* chalcopyrite ZnGeP2 (space group I-42d): r²SCAN Fröhlich effective mass for holes 0.37 mₑ, me* (Fröhlich model) 0.40 mₑ